DFT results

Q: What does ωB97M-V//PBE0-D3(BJ) give for the gas-phase reaction Ti(NMe2)(OMe)3 → Ti(OMe)3 + NMe2 (remark: not checked against measurements; unsure, as CCSD(T) disagrees)?
A: The ΔG<sub>rxn</sub> at 700 K and 1 bar is 137 kJ mol⁻¹.